First-principles data

According to r²SCAN, Ta₂TcO₇(101) surface (space group I4̄m2, no. 119) (remark: may be polar) has an E_surf of 1.31 J m⁻².

At the r²SCAN level, Ba₄CoO₄S (space group P3m1, no. 156) shows a magnetic moment per atom of 0.00 Bohr magnetons per atom.

According to r²SCAN, Mn₁₃Pd₇Si (space group Imm2, no. 44) has a mass per unit volume of 8.06 g/cc, an energy relative to competing phases of 53 meV per atom, a cohesion energy of 3.95 eV per atom and a density of states at the Fermi level of 0.64 per eV per atom.

According to r²SCAN, the (0001) surface of ilmenite NaSbO3 (space group R-3) has an E_surf of 0.35 J m⁻².

According to r²SCAN, NiZnP₂(112̄1) surface (space group P3̄m1, no. 164) (non-spin-polarized) has an electron work function of 4.63 eV.

According to r²SCAN, Be₅SiB₂C (space group I4̄m2, no. 119) has a shear modulus G of 198 GPa and an elastic modulus (E) of 431 GPa.

At the r²SCAN level, Ni₄Pt₃ (space group R3, no. 146) shows an average volume per atom of 12.9 Å3/atom.

According to r2SCAN+U, Sr₂LuMn₂FeO₉ (space group P3̄c1, no. 165) has a highest zone-centre vibrational wavenumber excluding the longitudinal-optical (LO) shift of 712 cm⁻¹.